First-principles data

| Compound | System | Method | Remark | Result |
|---|---|---|---|---|
| gaseous RhO3⁻ | triplet, anion of: rhodium trioxide | ωB97X-D3(BJ) | - | Hirshfeld charge on the Rh atom 0.44 e; Hirshfeld charge on each O atom -0.48 e; Hirshfeld spin population on the Rh atom 0.87; Hirshfeld spin population on each O atom 0.38 |
| H atom elimination from HNSi upon gas-phase electron capture to leave the SiN⁻ anion | parent molecule: iminosilylene | ωB97M-V//ωB97X-D3(BJ) | not checked against measurements | thermochemical threshold energy at 0 K 2.68 eV |
| otherwise adsorbate-free Si(001)-(2×1) | reaction Ge2H5* → GeH2* + GeH3* (decomposition of an adsorbed fragment; the group's GeH3 moves to a surface Si atom that is two bonds from its site, and its Ge atom bonds to a surface Si atom that is three or more bonds from its site) at the two atoms of one dimer (Si-Ge2H5 and Si-H), 2.36 nm² slab cell | r2SCAN+rVV10 | other bonds change too; the path was followed in a higher electronic state; the surface rearranged as it relaxed | zero-point correction to the activation barrier (from the start of the path) -0.02 eV |
| reaction dmpd* → CH3C(CH2)CHC(CH2)CH2* + H* on Ru(10-15) | dmpd: 2,4-dimethylpentadienyl | optB88-vdW//rev-vdW-DF2 | not checked against measurements | reaction energy (each species adsorbed separately) 0.03 eV |
| coherent epitaxial Mg film on W(100) | θ = 1 ML | r2SCAN+rVV10 | the slab's magnetism may be an artefact | work function 3.14 eV; shortest distance from the first layer to substrate W 2.85 Å; Bader charge per atom of the first layer 1.35 e; magnitude of the top layer's Hirshfeld spin moment per atom 0.00 μB |
| Hf0.5Zr0.5O2:Ba (Pca2₁, 9.38% cation-site substitution, 4.69% of O sites vacant for charge balance) | σ = 0, Zr15Hf14Ba3O61 SQS (one configuration), monodomain, direction 1 = longest axis, direction 3 = +P defined from the fluorite structure | r2SCAN+rVV10 | not checked against measurements; a more distorted form of the stress-free polar phase is lower | elastic constant C11 320 GPa; elastic constant C22 288 GPa; elastic constant C33 317 GPa; elastic constant C23 103 GPa; elastic constant C13 122 GPa; elastic constant C12 134 GPa |
| Rh(111)/Si-terminated 3C-SiC(111) coincidence interface containing F | lowest-energy site, one solute atom per 0.75 nm², 4:3 surface unit cell match, twist angle 30°, SiC strain 0.7% and 0.7% | DFT (r2SCAN) | an idealized interface, with no sites tried inside the SiC | shortest F-Si distance from the solute 1.64 Å; Bader charge of the F solute -0.90 e; Voronoi volume of the F solute 14.6 Å³ |
| (100) face of bare copper | ordered monolayer of the thiol C11H24OS (R-SH → RS* + ½ H2, R = 11-hydroxyundecyl), 1-molecule cell, 3.94 molecules/nm² | BEEF-vdW on rev-vdW-DF2 geometries | not checked against measurements; without the metal adatoms that real thiolates bind | reaction energy per molecule (from the uncoated surface and the gas, negative if favourable) -1.77 eV |
| single gas-phase pair of neutral Ar and V atoms | lowest electronic state found, relative to the separated-atom limit | scalar-relativistic ωB97M-V | not checked against measurements | interaction energy (0.5 Å apart) 870.8 eV; interaction energy (0.6 Å apart) 518.8 eV; interaction energy (0.7 Å apart) 315.7 eV; interaction energy (0.8 Å apart) 190.3 eV; interaction energy (0.9 Å apart) 118.7 eV; interaction energy (1 Å apart) 79.17 eV |
| amorphous InGaZnO_x (In/Ga/Zn molar ratio 1/3/2) | O atom (bonded to 3 Ga and 1 Zn; 2.79 Å from the defect) at an O vacancy holding two H (charge 0; as two H on metals; the missing O was bonded to 1 Ga and 3 Zn; nearest metals Ga at 1.8 Å, Zn at 2.0 Å, Zn at 2.2 Å, Zn at 2.2 Å and Ga at 3.0 Å) | HSE06 on r2SCAN geometries | such values missed their lab check; a learned potential made the glass | quadrupole coupling C_Q of ¹⁷O -2.28 MHz |
| dissociation of PtOBr2 into PtOBr and Br in the gas phase | - | r2SCAN-D4//ωB97X-D3(BJ) | not checked against measurements; includes a large, rough spin-orbit shift; a ground state's spin is unsure | bond dissociation energy at 0 K 2.00 eV |
| gaseous SFBr⁺ | doublet, cation of: bromofluorosulfur | ωB97X-D3(BJ) | - | harmonic wavenumber (mode 1 of 3 in ascending order) 275 cm-1; harmonic wavenumber (mode 2 of 3 in ascending order) 542 cm-1; harmonic wavenumber (mode 3 of 3 in ascending order) 938 cm-1 |